According to r2SCAN+rVV10, tetragonal (P42/nmc) ZrO₂ co-doped with 3.12 at.% Sr and 3.12 at.% Mo (cation basis) (stress-free, one quasi-random Zr30SrMoO64 cell) (remark: this method missed its lab check) has a relative energy (polar Pca2_1 phase = 0) of -0.5 meV per formula unit.
At the DFT (LDA) level, Ba-Ta co-doped m-HfO₂ (P21/c), 3.12 cat% Ba and 6.25 cat% Ta (stress-free, one quasi-random Hf29Ta2BaO64 cell) (remark: not checked against measurements) shows a relative energy (polar Pca2_1 phase = 0) of -40.8 meV per formula unit.
At the r2SCAN+rVV10 level, Hf₀.₇₅Zr₀.₂₅O₂ in the antipolar Pbca structure with a cation-site Si doping level of 6.25% (stress-free, one quasi-random Hf23Zr7Si2O64 cell) (remark: not checked against measurements) shows a relative energy (polar Pca2_1 phase = 0) of 10.9 meV per formula unit.
At the DFT (LDA) level, ZrO₂ with the monoclinic P21/c structure, Eu acceptors on 6.25% of the cation sublattice, O-site vacancies (1.56%) providing charge compensation (stress-free, one quasi-random Zr30Eu2O63 cell) (remark: not checked against measurements) shows a relative energy (polar Pca2_1 phase = 0) of -24.8 meV per formula unit.
At the r2SCAN+rVV10 level, the P42/nmc polymorph of HfO₂ with an overall cation-site La occupancy of 12.5%, a compensating O-site vacancy fraction of 3.12% and the dopants ordered to fill contiguous cation planes one at a time, perpendicular to the polar polymorph's c axis (stress-free, Hf28La4O62 cell) (remark: this method missed its lab check; the polar phase is strongly distorted; the tetragonal cell is distorted, and is tetragonal only on average) shows a relative energy (polar Pca2_1 phase = 0) of -25.5 meV per formula unit.
At the DFT-PBEsol level, tetragonal P42/nmc Hf₀.₅Zr₀.₅O₂ with Ag substituting 6.25% of the cation sites and charge-compensating vacancies on 4.69% of the O sites (stress-free, one quasi-random Hf15Zr15Ag2O61 cell) (remark: the same calculation in r2SCAN+rVV10 missed its lab check; the tetragonal cell is distorted, and is tetragonal only on average) shows a relative energy (polar Pca2_1 phase = 0) of -17.1 meV per formula unit.
At the r2SCAN+rVV10 level, Hf₀.₅Zr₀.₅O₂:La,H (antipolar Pbca, La = 3.12% of cations, H = 1.56% of anions) (stress-free, one quasi-random Zr16Hf15LaO63H cell) (remark: not checked against measurements) shows a relative energy (polar Pca2_1 phase = 0) of -12.7 meV per formula unit.
According to DFT-PBEsol, non-polar orthorhombic (Pbcn) HfO2 with La on 3.12% of the cation sites, Y on 3.12% of the cation sites and compensating vacancies on 1.56% of the O sites (stress-free, one quasi-random Hf30LaYO63 cell) (remark: not checked against measurements) has a relative energy (polar Pca2_1 phase = 0) of 74.6 meV per formula unit.
At the DFT (LDA) level, monoclinic (P21/c) HfO2 with La on 6.25% of the cation sites and H on 3.12% of the anion sites (stress-free, one quasi-random Hf30La2O62H2 cell) (remark: not checked against measurements) shows a relative energy (polar Pca2_1 phase = 0) of -18.8 meV per formula unit.
At the DFT-r2SCAN level, antipolar orthorhombic (Pbca) ZrO₂ co-doped with 9.38 cat.% La and 9.38 cat.% V (stress-free, one quasi-random Zr26La3V3O64 cell) (remark: not checked against measurements; the polar phase is strongly distorted) shows a relative energy (polar Pca2_1 phase = 0) of 44.0 meV per formula unit.
According to r2SCAN+rVV10, Sc-W co-doped m-Hf₀.₅Zr₀.₅O₂ (P21/c), 6.25 cat% Sc and 3.12 cat% W (stress-free, one quasi-random Zr15Hf14Sc2WO64 cell) (remark: not checked against measurements) has a relative energy (polar Pca2_1 phase = 0) of -37.2 meV per formula unit.
At the DFT-PBEsol level, antipolar orthorhombic (Pbca) HfO₂ co-doped with 6.25 cat.% Sr and 6.25 cat.% W (stress-free, one quasi-random Hf28Sr2W2O64 cell) (remark: not checked against measurements) shows a relative energy (polar Pca2_1 phase = 0) of -14.5 meV per formula unit.
According to HSE06 on r2SCAN+rVV10 geometries, antipolar orthorhombic (Pbca) Hf₀.₅Zr₀.₅O₂ co-doped with 9.38 cat.% Sc and 9.38 cat.% P (stress-free, one quasi-random Hf13Zr13Sc3P3O64 cell) (remark: not checked against measurements) has a relative energy (polar Pca2_1 phase = 0) of 61.7 meV per formula unit.
At the HSE06 on r2SCAN+rVV10 geometries level, tetragonal (P42/nmc) HfO₂ co-doped with 6.25 at.% Si and 6.25 at.% Ti (cation basis) (stress-free, one quasi-random Hf28Si2Ti2O64 cell) (remark: the same calculation in r2SCAN+rVV10 missed its lab check; the polar phase is strongly distorted; the tetragonal cell is distorted, and is tetragonal only on average) shows a relative energy (polar Pca2_1 phase = 0) of -19.3 meV per formula unit.
At the DFT-PBEsol level, tetragonal (P42/nmc) HfO2 with Al on 6.25% of the cation sites and W on 3.12% of the cation sites (stress-free, one quasi-random Hf29Al2WO64 cell) (remark: the same calculation in r2SCAN+rVV10 missed its lab check; the tetragonal cell is distorted, and is tetragonal only on average) shows a relative energy (polar Pca2_1 phase = 0) of 18.4 meV per formula unit.
At the r2SCAN+rVV10 level, tetragonal (P42/nmc) Hf₀.₅Zr₀.₅O₂ co-doped with 9.38 at.% Y and 9.38 at.% V (cation basis) (stress-free, one quasi-random Hf13Zr13Y3V3O64 cell) (remark: this method missed its lab check; the polar phase is strongly distorted) shows a relative energy (polar Pca2_1 phase = 0) of -30.1 meV per formula unit.
According to DFT-PBEsol, antipolar orthorhombic (Pbca) HfO₂ co-doped with 9.38 cat.% Sc and 9.38 cat.% V (stress-free, one quasi-random Hf26Sc3V3O64 cell) (remark: not checked against measurements) has a relative energy (polar Pca2_1 phase = 0) of 7.1 meV per formula unit.
According to HSE06 on r2SCAN+rVV10 geometries, Al-P co-doped m-Hf₀.₅Zr₀.₅O₂ (P21/c), 3.12 cat% Al and 3.12 cat% P (stress-free, one quasi-random Hf15Zr15AlPO64 cell) (remark: not checked against measurements) has a relative energy (polar Pca2_1 phase = 0) of -73.9 meV per formula unit.
At the DFT-r2SCAN level, (Y, Cl)-codoped Pbcn ZrO₂ with 6.25% of the cations replaced by Y and 3.12% of the anions by Cl (stress-free, one quasi-random Zr30Y2O62Cl2 cell) (remark: not checked against measurements) shows a relative energy (polar Pca2_1 phase = 0) of 44.8 meV per formula unit.
At the DFT-r2SCAN level, monoclinic (P21/c) ZrO2 with Sc on 6.25% of the cation sites and H on 3.12% of the anion sites (stress-free, one quasi-random Zr30Sc2O62H2 cell) (remark: not checked against measurements) shows a relative energy (polar Pca2_1 phase = 0) of -55.3 meV per formula unit.
At the DFT-r2SCAN level, tetragonal P42/nmc Hf₀.₅Zr₀.₅O₂ with Cr substituting 12.5% of the cation sites and charge-compensating vacancies on 3.12% of the O sites (stress-free, one quasi-random Hf14Zr14Cr4O62 cell) (remark: the same calculation in r2SCAN+rVV10 missed its lab check; the tetragonal cell is distorted, and is tetragonal only on average) shows a relative energy (polar Pca2_1 phase = 0) of 20.6 meV per formula unit.
At the DFT-PBEsol level, non-polar orthorhombic (Pbcn) ZrO2 with Se on 3.12% of the anion sites (stress-free, Zr32O62Se2 cell) (remark: not checked against measurements) shows a relative energy (polar Pca2_1 phase = 0) of 67.5 meV per formula unit.
At the r2SCAN+rVV10 level, ZrO₂:La,Cl (antipolar Pbca, La = 3.12% of cations, Cl = 1.56% of anions) (stress-free, one quasi-random Zr31LaO63Cl cell) (remark: not checked against measurements) shows a relative energy (polar Pca2_1 phase = 0) of -16.1 meV per formula unit.
According to DFT-r2SCAN, Al/H co-substituted tetragonal ZrO₂ of space group P42/nmc, with Al on 3.12% of cation sites and H on 1.56% of anion sites (stress-free, one quasi-random Zr31AlO63H cell) (remark: the same calculation in r2SCAN+rVV10 missed its lab check) has a relative energy (polar Pca2_1 phase = 0) of 18.2 meV per formula unit.